First-principles data

Compound; Space group; Case; Theory; V0 (RPBE) [Å^3/atom]; Formation energy computed using the RPBE functional [eV per atom]; Highest RPBE on-site magnetic moment [μ_B]
Sc6Al2N; Fm-3m; compare: mixture; RPBE; 20.01; -0.632; 0.00